Calculations on NbNiAs2 (Pnma) with anisotropic Eliashberg theory in r²SCAN yield a r2SCAN superconducting critical temperature from the anisotropic Eliashberg equations with any spin–orbit coupling (SOC) correction applied of 0.0 K.

Calculations on CaCu2Sc2O6 (C2/m) with r²SCAN+U yield a crystallographic density D_x of 4.65 g/cm3 and a signed distance to the hull of all other phases (positive above) of 273 meV atom⁻¹.